Computed values

Crystal; Theory; Remark; Result
the reaction CH3CH2C(O)CHCCHCHCH* → CH3CHC(O)CHCCHCHCH* + H* on Ru(0001); RPBE//rev-vdW-DF2; -; energy barrier for the surface reaction from the adsorbed initial state 0.38 eV
reaction Mo(C6H6)2* → Mo(cyclo[CCHCHCHCHCH])(C6H6)* + H* on Mo(111); optB88-vdW//rev-vdW-DF2; the same calculation in rev-vdW-DF2 missed its lab check; "energy barrier for the surface reaction from the adsorbed initial state 0.56 eV; Ea,app (from the gas-phase reactant) -0.83 eV"